Benchmark for ZB InP

### Static dielectric constant
| source | value | notes |
|---|---|---|
| PBE0 | 11.8 | calculated |
| r2SCAN meta-GGA | 12.5 | calculated |
| DFT (PBEsol) | 14.4 | calculated |
| DFT (PBE) | 15.1 | calculated |
| revPBE | 15.2 | calculated |
| revPBE+D3 | 13.4 | calculated |
| HSE06+D3 | 11.5 | calculated |
| B3LYP | 13 | calculated |
| r²SCANh | 12 | calculated |
| DFT-LDA | 14.3 | calculated |
| PBE+D3 | 14.1 | calculated |
| r²SCAN0 | 11.3 | calculated |
| r²SCAN+rVV10 | 12.5 | calculated |
| HSE06 hybrid DFT | 12 | calculated |
| expt. | 12.4 | zincblende, 298 K |
| expt. | 12.5 | 300 K, semi-insulating, microwave transmission interference |

### Electron mass
| source | value | notes |
|---|---|---|
| revPBE | 0.035 m_e | calculated |
| LDA+SOC | 0.047 m_e | calculated |
| DFT (PBEsol) | 0.045 m_e | calculated |
| PBE+D3 | 0.049 m_e | calculated |
| DFT-LDA | 0.04 m_e | calculated |
| DFT (PBE) | 0.037 m_e | calculated |
| TASK | 0.112 m_e | calculated |
| SCAN | 0.071 m_e | calculated |
| mBJ | 0.121 m_e | calculated |
| WC | 0.042 m_e | calculated |
| TPSS | 0.047 m_e | calculated |
| r2SCAN meta-GGA | 0.075 m_e | calculated |
| r²SCAN+SOC | 0.075 m_e | calculated |
| HSE06 hybrid DFT | 0.084 m_e | calculated |
| expt. | 0.077 m_e | at Γ |
| expt. | 0.08 m_e | zincblende, 298 K |
| expt. | 0.078 m_e | Γ valley |
| expt. | 0.079 m_e | interband magnetooptic transitions |

### Bulk modulus
| source | value | notes |
|---|---|---|
| r2SCAN meta-GGA | 68 GPa | calculated |
| MACE-MPA-0 (machine-learned potential) | 68.79 GPa | calculated |
| Vashishta (force field) | 72.3 GPa | calculated |
| B3LYP | 60.2 GPa | calculated |
| MS2 | 67.6 GPa | calculated |
| BLYP | 49 GPa | calculated |
| HSEsol | 74.1 GPa | calculated |
| r²SCAN+rVV10 | 71 GPa | calculated |
| PBE+D3(BJ) | 65.32 GPa | calculated |
| SevenNet-0 (machine-learned potential) | 58.41 GPa | calculated |
| r²SCAN+D3 | 70.8 GPa | calculated |
| DFT (PBE) | 59.57 GPa | calculated |
| PBE0 | 70.5 GPa | calculated |
| PW91 | 60.39 GPa | calculated |
| expt. | 72.5 GPa | - |
| expt. | 72.9 GPa | - |